When a neutral Sc-site vacancy in B1 scandium nitride (32-atom supercell, Sc-rich conditions) is calculated with MACE-MPA-0 (machine-learned potential), the formation energy is 8.49 eV.

When a neutral Li interstitial in Si2N2O (Cmc21) (30-atom cell, from the pure elements) is calculated with PBE+D3 (remark: doubtful: it includes the strain energy of another functional's geometry), the formation energy is 1.91 eV.